Calculated properties

chalcopyrite CdSnAs2 / DFT-r2SCAN / ΔE (α-NaFeO2 type − this phase): 177 meV/atom
MgGeAs2 [No. 122] / DFT-r2SCAN / ΔE (α-NaFeO2 type − this phase): 257 meV/atom